{"compound": "Na2PtC6N6", "space_group": "P-31m", "system": "+1.5% (0001) biaxial strain", "method": "PBEsol", "computed direct gap E_g,dir [eV]": 5.685}
{"compound": "Cd5S3Te2", "space_group": "Imm2", "system": "-0.75% biaxial strain in the (010) plane", "method": "HSE06", "computed direct gap E_g,dir [eV]": 1.107, "total energy per atom referenced to zero strain [meV/atom]": 1.279, "half-trace of the in-plane stress tensor (compression negative) [GPa]": -0.618}